DFT results

Zr2NbH2 (I4/mmm) was studied in isotropic Eliashberg theory in PBEsol, where its superconducting temperature by isotropic Eliashberg theory equals 6.4 K.
Li2BC (R3m) was studied in isotropic Eliashberg theory in PBEsol, where its superconducting temperature by isotropic Eliashberg theory equals 0.0 K.
Ir3Te5Se (P31m) was studied in isotropic Eliashberg theory in r2SCAN, where its superconducting temperature by isotropic Eliashberg theory equals 6.5 K.
Within isotropic Eliashberg theory in PBEsol, Ca2Rh (Fm-3m) is found to have a superconducting temperature by isotropic Eliashberg theory of 0.0 K.
Hf4PdAl (I422) was studied in isotropic Eliashberg theory in PBEsol, where its superconducting temperature by isotropic Eliashberg theory equals 5.3 K.
LaNiPb (I41md) was studied in isotropic Eliashberg theory in PBEsol, where its superconducting temperature by isotropic Eliashberg theory equals 2.3 K.
Within isotropic Eliashberg theory in PBEsol, Nb2BAs (P63/mmc) is found to have a superconducting temperature by isotropic Eliashberg theory of 0.0 K.
Within isotropic Eliashberg theory in r2SCAN, Li2PdSb (F-43m) is found to have a superconducting temperature by isotropic Eliashberg theory of 0.4 K.
Y4MgAg3 (Im-3m) was studied in isotropic Eliashberg theory in PBEsol, where its superconducting temperature by isotropic Eliashberg theory equals 0.2 K.
Measurements on SrAlSi (phase not stated) find a superconducting temperature of 5.1 K. Within isotropic Eliashberg theory in PBEsol, SrAlSi (P63/mmc) is found to have a superconducting temperature by isotropic Eliashberg theory of 2.6 K.
Within isotropic Eliashberg theory in PBEsol, NaY2Po3 (P-3m1) is found to have a superconducting temperature by isotropic Eliashberg theory of 0.0 K.
LaPdP (P63/mmc) was studied in isotropic Eliashberg theory in PBEsol, where its superconducting temperature by isotropic Eliashberg theory equals 0.0 K.
Measurements on SrAl2Si2 (122 type) find a superconducting temperature of 4.6 K (synthesized at high pressure). SrAl2Si2 (P-3m1) was studied in isotropic Eliashberg theory in PBEsol, where its superconducting temperature by isotropic Eliashberg theory equals 0.0 K.
Nb5W (P4/mmm) was studied in isotropic Eliashberg theory in PBEsol, where its superconducting temperature by isotropic Eliashberg theory equals 8.1 K.
Lu2NiPd (P4/mmm) was studied in isotropic Eliashberg theory in PBEsol, where its superconducting temperature by isotropic Eliashberg theory equals 0.0 K.
Within isotropic Eliashberg theory in PBEsol, LiPdAl2 (Fm-3m) is found to have a superconducting temperature by isotropic Eliashberg theory of 0.0 K.